Simulation summary

| formula | case | functional | remark | energy of a shear domain wall (Frenkel-Kontorova model) [eV/nm] | energy of a tensile domain wall (Frenkel-Kontorova model) [eV/nm] | width of a tensile domain wall (Frenkel-Kontorova model) [nm] |
|---|---|---|---|---|---|---|
| two-layer MoSSe stack with atomic planes Se, Mo, S, S, Mo, Se from bottom to top, under interlayer sliding from AbA BcB into AbA CaC stacking | under a vertical pressure of 4 GPa, sites lettered from the bottom, anions in capitals | r2SCAN+rVV10 | not checked against measurements | 1.424 | 2.307 | 4.14 |
| a parallel bilayer of MoSi2N4 sliding from AbBcBbA BcCaCcB to AbBcBbA CaAbAaC stacking | under a vertical pressure of 2 GPa, sites lettered from the bottom, anions in capitals | r2SCAN+rVV10 | not checked against measurements | 2.040 | 3.421 | 9.69 |
| bilayer of GaSe-type GaInSe2 (Se-Ga-In-Se from the bottom) on GaSe-type GaInSe2 (Se-In-Ga-Se from the bottom) sliding from AbbA BccB to AbbA CaaC stacking | sites lettered from the bottom, anions in capitals | optB86b-vdW | not checked against measurements; sensitive to the choice of valence shells | 0.670 | 1.096 | 5.86 |
| a parallel bilayer of GaSe-type AlS sliding from AbbA BccB to AbbA CaaC stacking | sites lettered from the bottom, anions in capitals | optB86b-vdW | not checked against measurements | 0.655 | 1.066 | 7.22 |